Computed values

BaHgO2 (barium mercury oxide) (space group No. 166) / the study of doping limits (r2SCAN, against HSE06's band edges) / p-type Fermi-level pinning energy above the valence-band maximum 0.16 eV / n-type pinning energy below the CBM 0.44 eV
sodium yttrium sulfide (NaYS2) (space group No. 166) / the study of doping limits (r2SCAN, against HSE06's band edges) / p-type Fermi-level pinning energy above the valence-band maximum 0.65 eV / n-type pinning energy below the CBM -0.47 eV
LuBN2 (space group R-3m) / the study of doping limits (r2SCAN+rVV10, against HSE06's band edges) / p-type Fermi-level pinning energy above the valence-band maximum 0.43 eV / n-type pinning energy below the CBM -0.06 eV
BaBe2N2 (space group I4/mcm) / the study of doping limits (r2SCAN+rVV10, against HSE06's band edges) / p-type Fermi-level pinning energy above the valence-band maximum 0.21 eV / n-type pinning energy below the CBM -1.32 eV / higher of the two doping limits, each measured into the gap from its band edge 0.21 eV
Rb3AlS3 (rubidium aluminum sulfide) (space group No. 12) / the study of doping limits (r2SCAN, against HSE06's band edges) / p-type Fermi-level pinning energy above the valence-band maximum -0.03 eV / n-type pinning energy below the CBM 0.17 eV
Rb2ZnO2 (rubidium zinc oxide) (space group No. 72) / the study of doping limits (r2SCAN, against HSE06's band edges) / p-type Fermi-level pinning energy above the valence-band maximum 0.13 eV / n-type pinning energy below the CBM 0.70 eV
wurtzite zinc sulphide / the study of doping limits (r2SCAN, against HSE06's band edges) / p-type Fermi-level pinning energy above the valence-band maximum -0.42 eV / n-type pinning energy below the CBM 0.22 eV
NaLiS (sodium lithium sulfide) (space group No. 129) / the study of doping limits (r2SCAN, against HSE06's band edges) / p-type Fermi-level pinning energy above the valence-band maximum -0.07 eV / n-type pinning energy below the CBM 0.41 eV